- In4Sb4SeSTe10 (P1): PBE+D3(BJ) E$_{mix}$ (ref. In$_{2}$Sb$_{2}$SeTe$_{5}$ and In$_{2}$Sb$_{2}$STe$_{5}$, both Cm) 0.218 meV atom⁻¹